compound, system, functional, remark, interaction energy (0.9 Å apart) [eV], interaction energy (1 Å apart) [eV], interaction energy (1.1 Å apart) [eV]
free pair of neutral titanium and technetium atoms, "zero of energy at infinitely separated atoms, lowest electronic state obtained", scalar-relativistic MP2, not checked against measurements, 166.7, 95.32, 53.32